* Pd8Cu, (110) film, about 12 Å thick ({100} on the underlying cubic axes), with Ni for the outermost Pd: DFT (r2SCAN) computed bandgap energy 0.00 eV
* Sc4TiSb5, (001) film, about 14 Å thick ({100} on the underlying cubic axes), with Y for the outermost Sc: DFT-PBEsol computed bandgap energy 0.00 eV